Simulation summary

short-circuited Pt(111)/wurtzite Al0.67Sc0.33N(0001)/Pt(111) capacitor, 8 cation planes thick, ordered alloy with zigzag chains of the rarer cation, fcc Pt strained to fit the film, abrupt single-domain model, polarized from bottom to top, with one added H atom in the layer of cation plane 4 from the bottom, one per 55 Å², neutral cell, planes counted from the interface that the polarization points away from; r2SCAN+rVV10 (remark: not checked against measurements); polar cation–anion offset (out of plane, cation plane no. 7) 0.55 Å; polar cation–anion offset (out of plane, cation plane no. 8) 0.60 Å